At the r2SCAN level, Pt5Ni4 (C2/m) shows a largest local moment of 0.99 μB, a spontaneous magnetization of 0.54 T, a spin polarization ratio at the Fermi energy (absolute value) of 70 % and a magnetic energy difference ΔE = E_other − E_FM (lowest-energy other order) of 52.6 meV per magnetic atom. At the r2SCAN+U level, Ti3VO8 (C222) (remark: the magnetic order is undecided) shows a largest local moment of 0.78 μB, a spontaneous magnetization of 0.08 T and a magnetic energy difference ΔE = E_other − E_FM (lowest-energy other order) of 0.0 meV per magnetic atom. At the r2SCAN level, Ti2Co3Sn2 (R3m) (remark: the magnetic order is undecided) shows a largest local moment of 1.38 μB, a spontaneous magnetization of 0.00 T and a spin polarization ratio at the Fermi energy (absolute value) of 0.00 %. At the PBEsol level, Zn12Pd3Mn (P4/mmm) shows a largest local moment of 2.74 μB, a spontaneous magnetization of 0.14 T, a spin polarization ratio at the Fermi energy (absolute value) of 4 % and a magnetic energy difference ΔE = E_other − E_FM (lowest-energy other order) of 14 meV per magnetic atom. According to r2SCAN+rVV10, RuMgLaBaO6 (I-4) has a largest local moment of 1.53 μB, a spontaneous magnetization of 0.00 T and a magnetic energy difference ΔE = E_other − E_FM (lowest-energy other order) of -34 meV per magnetic atom. At the r2SCAN+U level, WMnLi2O6 (R3) shows a largest local moment of 2.53 μB, a spontaneous magnetization of 0.00 T and a magnetic energy difference ΔE = E_other − E_FM (lowest-energy other order) of -2 meV per magnetic atom. According to r2SCAN, In3Rh4Mn (P4/mmm) has a largest local moment of 4.12 μB, a spontaneous magnetization of 0.43 T, a spin polarization ratio at the Fermi energy (absolute value) of 1 % and a magnetic energy difference ΔE = E_other − E_FM (lowest-energy other order) of 14 meV per magnetic atom. According to r2SCAN, Pd2GdBaP2 (P6_3/mmc) (remark: the magnetic order is undecided) has a largest local moment of 7.04 μB, a spontaneous magnetization of 0.00 T, a spin polarization ratio at the Fermi energy (absolute value) of 0.00 % and a magnetic energy difference ΔE = E_other − E_FM (lowest-energy other order) of -2 meV per magnetic atom. According to r2SCAN, tetragonal spinel Rh2NiO4 has a largest local moment of 1.52 μB, a spontaneous magnetization of 0.00 T and a magnetic energy difference ΔE = E_other − E_FM (lowest-energy other order) of -9 meV per magnetic atom. According to r2SCAN, MnLu2Se4 (Fd-3m) has a largest local moment of 4.36 μB, a spontaneous magnetization of 0.00 T and a magnetic energy difference ΔE = E_other − E_FM (lowest-energy other order) of -5 meV per magnetic atom. At the r2SCAN level, antipovite (Cu5O10P2) shows a largest local moment of 0.66 μB, a spontaneous magnetization of 0.00 T and a magnetic energy difference ΔE = E_other − E_FM (lowest-energy other order) of -22.6 meV per magnetic atom. According to r2SCAN+U, Fe5Ni2Li5O12 (C2) has a largest local moment of 3.98 μB, a spontaneous magnetization of 0.00 T and a magnetic energy difference ΔE = E_other − E_FM (lowest-energy other order) of -80 meV per magnetic atom. According to r2SCAN, skutterudite Fe4LaAs12 has a largest local moment of 0.37 μB, a spontaneous magnetization of 0.04 T, a spin polarization ratio at the Fermi energy (absolute value) of 97 % and a magnetic energy difference ΔE = E_other − E_FM (lowest-energy other order) of 4 meV per magnetic atom. Experiment gives it a saturation moment per atom of 0.00353 μB (filled skutterudite). According to r2SCAN, MnNi2 (I41/amd) (remark: the magnetic order is undecided) has a largest local moment of 3.56 μB, a spontaneous magnetization of 1.65 T, a spin polarization ratio at the Fermi energy (absolute value) of 35 % and a magnetic energy difference ΔE = E_other − E_FM (lowest-energy other order) of 2 meV per magnetic atom. At the r2SCAN level, Al3FeSc4 (P4/mmm) (remark: the magnetic order is undecided) shows a largest local moment of 2.30 μB, a spontaneous magnetization of 0.08 T, a spin polarization ratio at the Fermi energy (absolute value) of 21 % and a magnetic energy difference ΔE = E_other − E_FM (lowest-energy other order) of 1 meV per magnetic atom. At the r2SCAN+U+rVV10 level, Ni2Te3O8 (C2/c) shows a largest local moment of 1.69 μB, a spontaneous magnetization of 0.00 T and a magnetic energy difference ΔE = E_other − E_FM (lowest-energy other order) of -8 meV per magnetic atom.